Simulation summary

When the first intermediate for Sn-O bond breaking with aqueous HF₂⁻ as the etching species (SnO₂ represented by the Sn(OH)₃-OSn(OH)₃ cluster) (no further explicit waters, etchant at 1 mol/L, a path on which the metal first binds the new group; at this point: with the bond whole and a new group other than water on the metal) is calculated with B3LYP-D4/C-PCM, the Sn-O distance (bond to the leaving group) is 1.993 Å, the Sn-F distance (new bond) is 2.030 Å and the angle between the new bond and the bond to the leaving group is 90 degrees. When the first intermediate in the aqueous cleavage of the Sn-O bond of Sn(OH)2F-OSn(OH)3 (a cluster model of SnO2) by H2O2 (keeping its O-O bond) (3 further explicit waters, etchant at 1 mol/L, a path on which the metal first binds the new group; at this point: with the bond whole and a new group other than water on the metal) is calculated with B3LYP-D4/C-PCM, the Sn-O distance (bond to the leaving group) is 2.144 Å.